The Lu(Sr) defect in CuSbSr (No. 194) (x_Lu = 25%) was studied in DFT (PBEsol), where its density of states within about 0.4 eV of the Fermi level equals 0.333 states/eV per atom.